DFT results

Cu12AlZnBi2 (P-6m2) by vdW-DF-cx (remark: doubtful: it includes the strain energy of another functional's geometry) → energy of mixing from Cu6AlBi and Cu6ZnBi in the P-6m2 structure -0.118 meV/atom